crystal; symmetry; system; theory; result; measured
rhombohedral BiGeTe₃; #148; -; r2SCAN+rVV10; "density 6.51 g/cm³; energy above competing phases -30 meV/atom; cohesive energy 3.02 eV/atom"; -
hexagonal Sr₅VSb₄; #187; -; r²SCAN; "density 4.54 g/cm³; energy above competing phases 289 meV/atom; cohesive energy 3.22 eV/atom; states at Fermi level 0.33 per eV per atom"; -
orthorhombic RuVO₅; #25; -; r2SCAN+rVV10; "density 4.56 g/cm³; cohesive energy 5.37 eV/atom"; -
hexagonal Au₂RuSe₃; #194; -; r2SCAN+rVV10; "density 9.73 g/cm³; energy above competing phases 341 meV/atom; cohesive energy 3.70 eV/atom; states at Fermi level 0.68 per eV per atom"; -
orthorhombic KTiCd₅; #51; nonmagnetic calculation; r²SCAN; "density 5.90 g/cm³; cohesive energy 1.55 eV/atom; states at Fermi level 0.499 per eV per atom"; -
orthorhombic Bi₂SiS₅; #33; -; r2SCAN+rVV10; "density 4.82 g/cm³; energy above competing phases 31 meV/atom; cohesive energy 3.70 eV/atom"; -
Au2O3Se3S; P21/c; -; r2SCAN+rVV10; "density 6.66 g/cm³; energy above competing phases 46 meV/atom; cohesive energy 3.55 eV/atom"; -
tetragonal Sc₃GaO₄; #123; -; r²SCAN; "density 4.12 g/cm³; energy above competing phases 374 meV/atom; cohesive energy 6.21 eV/atom; states at Fermi level 0.09 per eV per atom"; -
monoclinic TiCO₃; #12; -; r2SCAN+U+rVV10; "density 2.59 g/cm³; energy above competing phases 153 meV/atom"; -
tetragonal Co₅Ga₈; #123; -; r²SCAN; "density 7.94 g/cm³; energy above competing phases 25 meV/atom; cohesive energy 3.74 eV/atom; states at Fermi level 0.43 per eV per atom"; -
orthorhombic NdRu₂O₅; #62; -; HSE06; density 7.72 g/cm³; -
tetragonal In₂GeS; #122; -; r2SCAN+rVV10; "density 5.06 g/cm³; energy above competing phases 32 meV/atom; cohesive energy 3.42 eV/atom"; -
hexagonal KCr₂OsO₆; #182; -; r2SCAN+U; "density 4.81 g/cm³; energy above competing phases 45 meV/atom"; -
tetragonal KV₂Te₂; #139; -; r2SCAN+rVV10; "density 5.16 g/cm³; energy above competing phases 133 meV/atom; cohesive energy 3.75 eV/atom; states at Fermi level 0.30 per eV per atom"; -
monoclinic W₅AuBi; #10; -; r²SCAN; "density 16.85 g/cm³; energy above competing phases 71 meV/atom; cohesive energy 6.44 eV/atom; states at Fermi level 0.42 per eV per atom"; -
MnPdZn; P4/mmm; -; r²SCAN; "density 8.79 g/cm³; energy above competing phases 42 meV/atom; cohesive energy 3.32 eV/atom; states at Fermi level 0.39 per eV per atom"; -
rhombohedral Bi₂O₃; #146; -; r²SCAN; "density 6.85 g/cm³; energy above competing phases 186 meV/atom; cohesive energy 3.69 eV/atom"; "Bi2O3 (P21/c): cohesive energy = 1735.6 kJ/mol, or 3.5977 eV per atom (298 K, enthalpy of atomisation at 298.15 K); Bi2O3 (bismite, P21/c): density = 9 g/cm³"
monoclinic GdBiO₃; #9; -; r²SCAN; "density 8.56 g/cm³; energy above competing phases 112 meV/atom; cohesive energy 5.39 eV/atom"; -
hexagonal GdOs₃B₂; #191; -; r²SCAN; "density 15.48 g/cm³; energy above competing phases 84 meV/atom; cohesive energy 7.14 eV/atom; states at Fermi level 0.53 per eV per atom"; -
triclinic Li₂IrTeSe₅; #2; -; r²SCAN; "density 6.17 g/cm³; energy above competing phases 51 meV/atom; cohesive energy 3.38 eV/atom; states at Fermi level 0.49 per eV per atom"; -
orthorhombic LiCdBi; #62; -; r2SCAN+rVV10; "density 7.22 g/cm³; energy above competing phases 54 meV/atom; cohesive energy 2.10 eV/atom; states at Fermi level 0.04 per eV per atom"; -
cubic MnCoRhSb; #216; -; r²SCAN; "density 9.58 g/cm³; energy above competing phases 49 meV/atom; cohesive energy 4.31 eV/atom; states at Fermi level 0.19 per eV per atom"; -
tetragonal FeCo₂Cu; #129; -; r²SCAN; "density 8.71 g/cm³; energy above competing phases 80 meV/atom; cohesive energy 4.53 eV/atom; states at Fermi level 0.55 per eV per atom"; -
trigonal Cu₂Pd₃Te₄; #164; -; r2SCAN+rVV10; "density 8.74 g/cm³; energy above competing phases 30 meV/atom; cohesive energy 3.77 eV/atom; states at Fermi level 0.39 per eV per atom"; -